Calculated properties

crystal & symmetry & case & theory & cutoff frequency for 50% of the phonon heat transport [cm^-1] & cutoff frequency for 90% of the phonon heat transport [cm^-1] \\
\hline
Sr3BO3As & No. 194 & absolute temperature 300 K & r²SCAN & 58 & 162 \\
magnesium pyroborate & No. 2 & absolute temperature 600 K & r²SCAN & 107 & 304 \\
Bi2SrLi4 & No. 166 & absolute temperature 300 K & r²SCAN & 38 & 70 \\
MgGeTeO6 & P-31c & at 600 K & r²SCAN & 98 & 274 \\
Hf2TiNi2Pd2As4 & Pm & at 300 K & r²SCAN & 45 & 87 \\
AuSr2P & No. 11 & absolute temperature 300 K & r2SCAN+rVV10 & 31 & 124 \\
GaNiDy3S7 & No. 173 & absolute temperature 600 K & r²SCAN & 35 & 87 \\
pyrite-type MgSe2 & - & absolute temperature 600 K & r²SCAN & 64 & 104 \\
CrPt3O8 & No. 186 & absolute temperature 300 K & r²SCAN & 66 & 170 \\
LaInAs2O8 & No. 82 & absolute temperature 600 K & r²SCAN & 78 & 419 \\
MoCa2O4 & No. 61 & absolute temperature 600 K & r2SCAN+U & 79 & 229 \\
β-NiB4O7 & - & absolute temperature 600 K & r2SCAN+U & 123 & 471 \\
LaV(PO4)2 & C2 & at 300 K & r2SCAN+U & 67 & 341 \\
manganese metasilicate & No. 60 & absolute temperature 600 K & r2SCAN+U & 165 & 685 \\
2H-tin disulfide & No. 164 & absolute temperature 300 K & r2SCAN+rVV10 & 55 & 134 \\
FeCaBa2O6 & No. 225 & absolute temperature 600 K & r2SCAN+U & 46 & 176 \\
ZnMgO2 & No. 26 & absolute temperature 600 K & r²SCAN & 81 & 227 \\
MnAl2Te4 & I-4 & at 300 K & r2SCAN+rVV10 & 33 & 74 \\
hexagonal terbium indate & No. 185 & absolute temperature 300 K & r²SCAN & 51 & 118 \\
inverse spinel MgGa2O4 & Imma & at 600 K & r²SCAN & 82 & 228 \\
KLa2TaO6 & C2/m & at 600 K & r²SCAN & 50 & 185 \\
AlTaO4 & C2/m & at 300 K & r²SCAN & 65 & 160 \\
BaEr2Se4 & Pnma & at 300 K & r2SCAN+rVV10 & 39 & 91 \\
double perovskite RuLuBa2O6 & - & absolute temperature 300 K & r²SCAN & 75 & 175 \\